DFT results

formula & space group & case & functional & density of states within about 0.4 eV of the Fermi energy [states/eV per atom] \\
\hline
Y₂Rh₃Au & R3̄m & neutral antisite Y on the Rh sublattice (Y_Rh), simulation box of 24 atoms & v2-sregTM & 0.783 \\
Al & I4/mmm & - & r2SCAN+SOC & 0.362 \\